Calculated properties

formula & system & method & remark & energy relative to the mean of the two neighbouring charge states (positive if this form is never stable) [eV] \\
\hline
amorphous InGaZnO4 of low density (4.75 g/cm³) & O vacancy with one H 3.1 Å away (charge 0; as H on metal; the missing O was bonded to 1 In, 1 Ga and 1 Zn; the metals nearest to the vacant site are In at 1.7 Å, Zn at 2.2 Å, Zn at 3.2 Å, In at 3.4 Å and Ga at 3.4 Å) & hybrid DFT (HSE06) & not checked against measurements; a learned potential made the glass & 0.06 \\